compound; space group; system; functional; remark; result
wurtzite GaN; P63mc; interstitial O, charge 0, Cs symmetry, local vibrational mode: the 2nd highest of 3, in a phonon gap; HSE06 at r²SCAN's lattice; its lab check passed, but had no case like this; harmonic vibrational frequency 438 cm-1
monoclinic ZrO2; -; N_{O}–H_{i} complex, charge +2, at a 3-fold site of O, C1 symmetry, local vibrational mode: the 2nd highest of 3, a bend or wag of H across its bond to N; DFT (r2SCAN); -; "harmonic vibrational frequency 1461 cm-1; harmonic wavenumber with deuterium substituted for the hydrogen atom of the defect 1077 cm-1; ν̃_harm (¹⁴N → ¹⁵N at the defect's N) 1459 cm-1; harmonic frequency ω with an O atom 1.48 Å away from the defect's N labeled as ¹⁸O instead of ¹⁶O 1458 cm-1"
β-Si3N4(0001) with 6.0 Si-H and 6.0 NH per nm²; -; "band of the bend of SiH bonded to three N (mixed with the antisymmetric Si-N stretch of NH bonded to two Si; the higher in wavenumber of 2 such; 3 modes per cell), 1.5 nm² supercell"; DFT-PBEsol; "such values missed their lab check in r2SCAN+rVV10; less sure, as it couples to atoms that were held"; intensity-weighted band centre (harmonic) 895 cm-1
(-111) facet of monoclinic HfO2 hydroxylated to 2.3 terminal and 2.3 bridging OH sites per nm²; -; loss peak (mostly the O-H stretch of OH bonded to Hf) in the infrared difference spectrum (after less before, reacting groups only, field normal to the surface, 20 cm-1 line width) of the step O-H* + SiMe3Cl → O-SiMe3* + HCl, 1.3 nm² supercell; r²SCAN+rVV10; "such values missed their lab check in r2SCAN+rVV10; the product may have lower forms"; harmonic frequency 3809 cm-1
amorphous SiO2 with 4.1 OH/nm²; -; "band of the O-H stretch of hydrogen-bonded OH bonded to Si (the higher in wavenumber of 2 such; one mode per cell) at the reacting site before the step O-SiHCl2* + H2O → O-SiHCl(OH)* + HCl (earlier: SiHCl3 binds at O-H and loses Cl as HCl), 1.5 nm² supercell"; r²SCAN+rVV10; "such values missed their lab check in r2SCAN+rVV10; one small patch, and a learned potential made the glass"; "harmonic frequency 3554 cm-1; harmonic wavenumber ν̃ of the deuterated analogue (D instead of H) 2588 cm-1"
4H-SiC(0001) with one Si–H bond at every outermost Si atom; -; band of the bend of SiH bonded to three C (8 modes per cell) at the reacting site after the step Si-H* + MoO2Cl2 → Si-MoO2Cl* + HCl, 1.0 nm² supercell; rev-vdW-DF2; "the product may have lower forms; less sure, as it couples to atoms that were held"; intensity-weighted band centre (harmonic) 764 cm-1
adsorbate-free Si(001)-(2x1); -; "band of the wag of SiH2 bonded to C and Ge (mixed with the rock of CH3 bonded to Si; one mode per cell) at the reacting site after the step SiH3CH3(g) → SiH2CH3* + H* (at the two atoms of one dimer (bare Si and bare Ge)), 2.4 nm² supercell"; r²SCAN+rVV10; the product may have lower forms; "harmonic frequency 669 cm-1; harmonic wavenumber ν̃ of the deuterated analogue (D instead of H) 492 cm-1"
H-terminated Ge(100)-(2×1) (one H per dimer atom); -; band of the Ge-H stretch of GeH bonded to three Ge (one mode per cell) at the reacting site before the step Ge-H* + SiMe3(NMe2) → Ge-NMe2* + SiHMe3, 1.3 nm² supercell; DFT-PBEsol; -; harmonic frequency 1997 cm-1
hydroxylated α-Al2O3(0001), with 15.3 bridging OH per nm²; -; "band of the rock of SiH3 bonded to O (the lower in wavenumber of 2 such; one mode per cell) at the reacting site after the step O-H* + SiH3(NSi2H6) → O-SiH3* + disilazane, 1.4 nm² cell"; rev-vdW-DF2; "such values missed their lab check in r2SCAN+rVV10; the product may have lower forms"; harmonic frequency 731 cm-1
InGaZnO4; P2/m, no. 10; Al_{Ga}–O_{i} complex, Ga and Zn ordered in rows, charge +2, C1 symmetry, local vibrational mode: the 2nd highest of 5; PBEsol at r²SCAN's lattice; its lab check passed, but had no case like this; harmonic vibrational frequency 758 cm-1
gaseous IrS2; -; name: iridium disulfide; ωB97X-D3(BJ); -; "harmonic vibrational frequency of mode 1 of 3 (ascending order) 122 cm-1; harmonic vibrational frequency of mode 2 of 3 (ascending order) 554 cm-1; harmonic vibrational frequency of mode 3 of 3 (ascending order) 564 cm-1"
bare Ru(0001) surface; -; "band of the antisymmetric N-C stretch of CH3 bonded to N (mixed with the skeletal bend at Hf bonded to three N and three Ru; one mode per cell) at the reacting site after the step Hf(NMe2)4 → Hf(NMe2)3* + NMe2*, 1.0 nm² supercell"; r²SCAN+rVV10; "such values missed their lab check in r2SCAN+rVV10; the product may have lower forms"; harmonic frequency 1170 cm-1